Simulation summary

r2SCAN predicts that tetragonal Cs2Na4Te3 (I4/mmm) has a net moment of 0.00 μB per atom. r2SCAN+rVV10 gives rhombohedral MnGeTe3 (R3m) an energy of formation of -0.26 eV per atom. r2SCAN+rVV10 gives monoclinic Cs3Ni2I7 (Cm) an energy of formation of -0.95 eV per atom. r2SCAN+rVV10 predicts that rhombohedral KLuPtHfO6 (R3) has an energy of formation of -2.54 eV per atom. r2SCAN predicts that cubic HoIn3 (Pm-3m) has a shear modulus of 27 GPa and a Young's modulus of 71 GPa. r2SCAN gives hexagonal NaBaPdH3 (P6_3/mmc) a net moment of 0.00 μB per atom. r2SCAN+rVV10 predicts that orthorhombic LiCu3Se3 (Pmmn) has a density of 5.54 g/cm³, an energy above competing phases of 33 meV/atom, a cohesive energy of 3.57 eV/atom and a states at Fermi level of 0.46 per eV per atom. r2SCAN+rVV10 gives rhombohedral PbBi2S4 (R-3m) a net moment of 0.00 μB per atom. PBEsol gives cubic Co8Ni12Al3B6 (Fm-3m) a volume of 9.5 Å³ per atom. r2SCAN+rVV10 gives CsNbB2O6 (Pmn21) an energy of formation of -2.75 eV per atom. r2SCAN+rVV10 gives monoclinic Rb3Fe3Cl13 (P2) (anion: Cl) an energy of hydrolysis to HCl of 0.31 eV per H₂O. PBEsol+DMFT at 600 K with a fixed double counting, paramagnetic predicts that L21 Co2NbGa (double counting: fixed, kelvin: 600) has a paramagnet's gap by DMFT of 0.0 eV, a mass enhancement by DMFT of 2.1, an electronic heat capacity coefficient γ by DMFT, per formula unit of 28.8 mJ/(mol K²), a paramagnet's largest lasting local moment along one axis by DMFT of 0.6 μB and a largest instantaneous local moment along one axis by DMFT of 1.69 μB. r2SCAN+U predicts that rhombohedral NaNiVF6 (R3) has a computed least direct gap of 1.95 eV. r2SCAN gives tetragonal La3MoN5 (I4/mcm) a volume of 15.7 Å³ per atom. r2SCAN+rVV10 predicts that RaSrSF2 (P4/nmm) has a density of 5.84 g/cm³, an energy above competing phases of 88 meV/atom and a cohesive energy of 5.09 eV/atom. r2SCAN+U gives tetragonal Sr2CrReO6 (strontium chromium rhenium oxide) (I4/m) an energy of formation of -2.65 eV per atom.